According to r2SCAN, Ta7NbC4 (Pm) has a mean atomic volume of 13.8 Å³/atom.
At the r2SCAN level, In₆NiCo (Pmn2₁, orthorhombic) shows a mean atomic volume of 20.8 Å³/atom.